According to DFT (PBEsol), Cu2 In1 Sr2 [Immm, No. 71] has a lowest zone-center optical phonon frequency (negative if imaginary) of 90.45 1/cm.
At the hybrid DFT (HSE06) level, N1 O1 Sb1 [Cc, No. 9] shows a volume per atom of 21 A^3/atom.
According to DD-r2SCANH, As1 Au2 Cs3 K1 P1 [Pm, No. 6] (+1% biaxial strain in the (001) plane) has a calculated E_gap of 1.8 eV.
At the hybrid DFT (HSE06) level, Al1 Au1 [Pm3̄m, No. 221] shows a formation energy per atom of -0.2 eV per atom. As measured, Al1 Au1 (phase not stated) has a formation enthalpy of -18.5 kcal/mol (298 K).
At the DFT (PBEsol) level, Al3 P1 Sb2 [Imm2, No. 44] (+3% biaxial strain in the (001) plane) shows a volume per atom of 27 A^3/atom.
At the PET-OMat-S (machine-learned potential) level, La2Pd2SnAs [P-6m2] (at 2 GPa) shows a volume per atom of 24 A^3/atom.
According to hybrid DFT (HSE06), Ca1 O3 S1 Sr3 [Pm3̄m, No. 221] (remark: doubtful: the cell and its end members may not have kept one structure) has a mixing enthalpy with respect to Pm3̄m Sr₃CaO₄ and Pm3̄m Sr₃CaS₄ of 279.3 meV/atom.
According to r2SCAN+D3(BJ), Se6 V1 Zr2 [P3̄1m, No. 162] has a net magnetic moment μ of 0.1 μB per atom.
At the SevenNet-l3i5+D3(BJ) (machine-learned potential) level, Ba2 F6 Pb1 [Immm, No. 71] (+0.8% biaxial strain in the (010) plane) shows a ΔE vs. the undeformed cell of 0.751 meV/atom and an avg. in-plane stress (+ = tension) of 0.771 GPa.
At the AM05 level, layered hexagonal MgMoN₂ shows a static k value of 15.
At the WC level, Au4 Sc1 Sn1 [P6/mmm, No. 191] (on the lattice of YAu4Sn) shows a density of states within about 0.2 eV of the Fermi energy of 0.475 states/eV per atom.
According to DFT (r2SCAN), Mo1 Pd3 [R3̄m, No. 166] (+6.75% shear strain between [1-100] and [11-20]) (remark: without LO-TO splitting) has a highest Γ-point phonon frequency of 234 1/cm.